Computed values

D022 NbPd3, Ti_Pd (site 2 of 2), 1 in 27
functional: r²SCAN
substitutional energy: 0.75 eV

trigonal Ca3PdAl3Ge2 (No. 157), Ga_Ge, 1 in 6
functional: PBEsol
substitutional energy: 0.70 eV

rhombohedral Sc4Pd2CuGa (No. 166), Al_Ga, 1 in 4
functional: r²SCAN
substitutional energy: 0.41 eV

trigonal ScZrSi (No. 157), Ge_Si (next to 6 Sc and 3 Zr), 1 in 18
functional: PET-OMAD-S (machine-learned potential)
substitutional energy: -0.07 eV